Formula  Space group  System  Functional  Average surface energy of the two slab faces [J/m²]  Isotropic part of the mean tensile surface stress [N/m]
V3S  P42/nbc  (001) surface, ending in 2 V over VS and, on the other side, ending in VS over 2 V  r²SCAN  2.26  2.7
Bi₄Sb₃Te(100) surface  Pm  SbTe termination above Bi and, on the other side, 2 Bi termination above 2 Sb  r2SCAN+rVV10  0.37  1.0
Ti₇SiN₈(100) surface  Fm3̄m  Ti₃SiN₄ termination above N and, on the other side, N termination above Ti₄N₂  r²SCAN  1.40  3.9
Sr3As4  Fdd2  (101) surface, ending in As over As and Sr and, on the other side, ending in As over As and 2 Sr  r2SCAN+rVV10  0.78  0.5
La4Sb3  I-43d  (110) surface, ending in half a plane of Sb over La  r2SCAN+rVV10  1.07  0.3
TlCuHfS3  Cmcm  (021) surface, ending in Cu over S and, on the other side, ending in S over Hf  r²SCAN  0.39  0.1
NdNiC2  Amm2  (100) surface, ending in NiC2 over Nd and, on the other side, ending in Nd over NiC2  r²SCAN  1.74  0.9
Sr₂ScGeSe₅(001) surface  Cmc2₁  half a plane of Sr termination above Se and Sr and, on the other side, half a plane of Sr termination above Se and Ge  r2SCAN+rVV10  0.73  1.5
SrLa3Cr4O12  Cm  (110) surface, ending in 2 O over O, SrLaCr2, O, 2 O, 2 O and O and, on the other side, ending in 2 O over O and La2Cr2  r²SCAN  1.45  0.9
Th6Mn23-type Zr6Fe23  Fm-3m  (111) surface, ending in Fe over 3 Fe and, on the other side, ending in 3 Fe over 3 Zr  r²SCAN  2.34  2.0
ScZr₃N(110) surface  Pm3̄m  ScZrN termination above 2 Zr and, on the other side, 2 Zr termination above ScZrN  r²SCAN  2.05  1.6
AgZn₂GaS₄(110) surface  I4̄2m  AgGaS₂ termination above S and, on the other side, S termination above 2 Zn  r²SCAN  0.50  0.4